DFT results

Compound & Space group & Theory & Result \\
\hline
C16H20Cl2CuN4O10 & P-1, #2 & r2SCAN+rVV10 & effective mass of holes at 2° to the b-axis 23 m_0; hole eff. mass (6° from [10−1]) 40 m_0 \\
Ti-Mo-Zn compound TiMoZn6 & P4/mmm, #123 & DFT (r2SCAN) & R at λ = 450 nm 45 %; R at λ = 550 nm 44 %; R at λ = 633 nm 42 %; R at λ = 650 nm 43 % \\
Hf2Zr2C3 & C2/m & DFT (r2SCAN) & rigidity modulus 135 GPa; Young modulus 325 GPa; Poisson's ratio 0.21; D_calc 9.35 g/cm^3; bulk modulus 184 GPa; universal anisotropy index (5G_V/GR + KV/KR − 6) 0.04 \\
Ba-Ag-In compound Ba2Ag3In5 & P-4m2, #115 & DFT (r2SCAN) & Re εr at 633 nm wavelength -5.2; dielectric loss factor ε″ at 633 nm wavelength 17 \\